r²SCAN predicts that the (10-14) surface plane of Li3Ag2F4 (R-3m) has a work function of 4.8 eV.

r²SCAN predicts that the (151) surface of DyGaSn (Cmcm) has a work function of 3.8 eV.

r²SCAN predicts that the (131) surface plane of ScHf2Ta3C6 (C2/m) has a work function of 3.6 eV.

r²SCAN gives the (02-21) surface plane of TaMo2 (P-3m1) a work function of 4.1 eV.

r²SCAN gives the (110) surface plane of Ag2Au (Immm) a work function of 4.6 eV.

r²SCAN predicts that the (111) surface plane of TiNb2Cu (P4/nmm) has a work function of 4.3 eV.

r²SCAN predicts that the (141) surface plane of TiV2B4 (Immm) has a work function of 4.1 eV.

r²SCAN gives the (001) surface plane of NbRuB (Pmma) a work function of 4.8 eV.

r²SCAN predicts that the (110) surface plane of TaAlSi (Fdd2) has a work function of 4.4 eV.

LDA gives the (110) surface plane of LiMg2SbP (Cmcm) a work function of 3.7 eV.

r²SCAN predicts that the (110) surface plane of RhSi2 (Fm-3m) has a work function of 4.9 eV.

r²SCAN predicts that the (0001) surface of Ti2CO (R-3m) has a work function of 4.6 eV.

r²SCAN gives the (110) surface plane of Tc5Si3 (I4/mcm) a work function of 4.9 eV.

r2SCAN+rVV10 predicts that the (10-12) surface plane of Sc2SbTe (P6_3/mmc) has a work function of 3.0 eV.

r²SCAN gives the (10-10) surface plane of ScW2C3 (P6_3/mmc) a work function of 4.2 eV.

r²SCAN predicts that the (101) surface plane of Ta5Mo4B2 (Cmmm) has a work function of 4.6 eV.

r²SCAN gives the (102) surface plane of SrMg2Pd2 (I4/mmm) a work function of 3.2 eV.

r²SCAN predicts that the (201) surface plane of NbNiIr (Pnma) (no spin) has a work function of 4.2 eV.

r²SCAN predicts that the (101) surface plane of Ta2Nb6B (Cmcm) has a work function of 4.6 eV.

r²SCAN predicts that the (100) surface plane of ordered GaTa0.5Nb1.5O6 (C2/m) has a work function of 4.1 eV.

PBEsol predicts that the (211) surface plane of A15 Ta3Sb has a work function of 3.9 eV.

r²SCAN predicts that the (212) surface of Ti2Ru4BeSi (I41/amd) has a work function of 4.2 eV.

r²SCAN gives the (301) surface of Ti2ReB2 (P4/mbm) a work function of 4.1 eV.

r²SCAN predicts that the (321) surface plane of Mg5In2Ga (I4/mcm) has a work function of 3.8 eV.

r2SCAN+rVV10 predicts that the (011) surface plane of LiScAu (Cmcm) has a work function of 3.3 eV.

r2SCAN+rVV10 predicts that the (11-20) surface plane of Zr2Te3 (R-3) has a work function of 4.7 eV.

r²SCAN predicts that the (221) surface plane of NbMo (Pm-3m) has a work function of 4.0 eV.

PBEsol gives the (10-1) surface of CaHf3S6 (C2/m) a work function of 4.1 eV.

r²SCAN gives the (0001) surface plane of Sc7B8O3 (R-3m) a work function of 4.3 eV.

r²SCAN predicts that the (21-31) surface plane of KAg3Au2 (P6/mmm) has a work function of 3.7 eV.

r²SCAN gives the (010) surface plane of Ni2Pt (Immm) a work function of 4.3 eV.

r²SCAN predicts that the (110) surface of NiGe4As2 (Pnma) (no spin) has a work function of 4.7 eV.